DFT (PBEsol) run on Cs4CrGeBr12 (space group R-3m) finished: cell length a = 7.475 Å, unit-cell parameter c = 36.68 Å, density = 4.533 g cm⁻³, mean nearest-neighbor separation = 2.751 Å, shortest center-to-vertex distance in the Cr coordination polyhedron = 2.454 Å, longest Cr bond length in the first coordination shell = 2.454 Å
r2SCANh run on rhombohedral CaZrO₃ (space group R3̄c, No. 167) finished: calculated E_g^dir = 5.364 eV
PET-OMat-S (machine-learned potential) run on tetragonal CaCoNiSi₂ (space group I4̄m2, No. 119) finished: mean atomic volume = 15.1 Å^3/atom
r2SCAN-L run on monoclinic B₂SbAs (space group Cm, No. 8), +1% uniaxial strain along [100] finished: effective mass of electrons = 0.30 mₑ